{"formula": "ZnBaC2O6", "sg": "R-3m, #166", "xc": "DFT (r2SCAN)", "electron effective mass [mₑ]": 0.65}
{"formula": "S2As2O9", "sg": "P2_1/c, #14", "case": "external pressure of 2 GPa", "xc": "HSE06+D3(BJ)", "remark": "doubtful: the result may have an error that comes from the set-up or the analysis", "electron effective mass [mₑ]": 1.66}